{"compound": "monoclinic In2NpBr4F2", "space_group": "C2/m, monoclinic", "method": "r2SCAN+rVV10", "electric field gradient Vzz at In [×10²¹ V/m²]": -2.71, "electric field gradient asymmetry η at the indium nucleus": 0.23, "magnitude of the In quadrupole coupling constant [MHz]": 50.6, "position of the highest-frequency peak in the indium NQR spectrum [MHz]": 8.40, "electric field gradient Vzz at Br [×10²¹ V/m²]": -12.8, "electric field gradient asymmetry η at the bromine nucleus": 0.65}
{"compound": "orthorhombic BaMgGa3", "space_group": "Cmcm, orthorhombic", "method": "r2SCAN", "electric field gradient Vzz at Ba [×10²¹ V/m²]": 3.80, "electric field gradient asymmetry η at the barium nucleus": 0.90, "magnitude of the Ba quadrupole coupling constant [MHz]": 21.7, "position of the highest-frequency peak in the barium NQR spectrum [MHz]": 12.2, "electric field gradient Vzz at Mg [×10²¹ V/m²]": -1.62, "electric field gradient asymmetry η at the magnesium nucleus": 0.65}
{"compound": "orthorhombic Ni4Sb", "space_group": "Imma, orthorhombic", "method": "r2SCAN", "electronic DOS at the Fermi energy [per eV per atom]": 0.94}
{"compound": "monoclinic Cs2(OH)F", "space_group": "P21/m, monoclinic", "method": "r2SCAN", "effective mass of electrons [m₀]": 0.43}
{"compound": "tetragonal Y2Mg3", "space_group": "P4/mmm, tetragonal", "method": "r2SCAN", "Y 4d electron count per atom (filled states)": 2.5, "occupied Y 4d band centre relative to EF [eV]": -1.11}
{"compound": "tetragonal V2Ni9Zn", "space_group": "P4/mmm, tetragonal", "method": "r2SCAN", "elastic tensor component C11 [GPa]": 322, "elastic tensor component C12 [GPa]": 175, "elastic tensor component C13 [GPa]": 177, "elastic tensor component C33 [GPa]": 311, "elastic tensor component C44 [GPa]": 146, "elastic tensor component C66 [GPa]": 150}
{"compound": "rhombohedral Y2SbTe", "space_group": "R3m, rhombohedral", "method": "r2SCAN+rVV10", "shortest Y–Sb distance [angstrom]": 3.00, "shortest Y–Te distance [angstrom]": 3.17}
{"compound": "B2 SmTl", "method": "r2SCAN", "electronic DOS at the Fermi energy [per eV per atom]": 0.61}